## Si(001) + 2 B + 4 H (structure 71994a)
PBEsol results
energy relative to the initial configuration: -3.85 eV